Computed values

According to GW (G0W0@PBE), rhombohedral Mg2SiGeO6 (R3) has a computed bandgap of 7.65 eV. According to r2SCAN+D3(BJ), a 2D slab of monoclinic SbAsO4 (P21/m) (2 layers) has a computed bandgap of 3.94 eV.